DFT results

Compound; System; Method; Al–O distance (4th to 5th nearest O atoms) [angstrom]; Al–O stretching force constant for the 4th to 5th nearest O atoms [eV/Å²]; Distance between Al and its 6th closest O neighbour [angstrom]; k_stretch(Al–O) for the 6th nearest O [eV/Å²]; Distance between Al and its 7th closest O neighbour [angstrom]; k_stretch(Al–O) for the 7th nearest O [eV/Å²]
monoclinic HfO2; Al at the Hf position, q = -1; DFT-HSE06; 2.06; -1.6; 2.14; -3.1; 2.78; -1.8